Simulation summary

DFT (r2SCAN) run on Cu2LiSi in Fm-3m, cubic finished: unscreened intraband plasma energy = 7.76 eV, lowest plasmon frequency = 2.10 eV, width of the transparent window on the high-energy side of the plasmon = 0.00 eV, negative of the ratio of the real to the imaginary part of the permittivity at 633 nm = 1.7, solar absorptivity of the opaque material = 30 %, visible light transmittance of a 10 nm film = 71 %
DFT (r2SCAN) run on Al14W in P42/mnm, tetragonal finished: W 5d projected DOS at the Fermi level (states/eV per W atom) = 0.95, Al 3p projected DOS at the Fermi level (states/eV per Al atom) = 0.25
hybrid DFT (HSE06) run on NpLa3Rb4Se8 in R-3m, rhombohedral finished: computed band gap = 2.07 eV
DFT (r2SCAN) run on InMg3 in P63/mmc, hexagonal finished: E_form = -0.11 eV/atom